When a neutral Au vacancy in Rb4AuBr3 in Cmmm (32-atom cell) is calculated with r²SCAN+rVV10, the net μ_spin per cell is 1 μ_B and the maximum spin magnetic moment on a single atom is 0.022 μ_B.
We ran DFT-PBEsol on a Fe dopant on a vanadium site (Fe_V) in orthorhombic VSe in No. 63 (1 in 16) and found that its net μ_spin per cell is 0.948 μ_B and its maximum spin magnetic moment on a single atom is 2.786 μ_B.